According to PBEsol on HSE06 geometries, a complex of carbon at a substitutional site and indium at a substitutional site in diamond cubic Si [Fd3̄m, no. 227] (charge 0, spin 1/2, about Cs symmetry, nucleus: Si with 4 Si at 2.36 Å, 3.78 Å from the atom with the most spin, mean of 2 alike, the higher in isotropic coupling's size of 2 such) (remark: the cell is far too small for this state; the isotropic part lacks core polarization) has a ²⁹Si isotropic hyperfine coupling constant of -3.63 MHz and an anisotropic ²⁹Si hyperfine constant b (A∥ = a + 2b) of -2.58 MHz.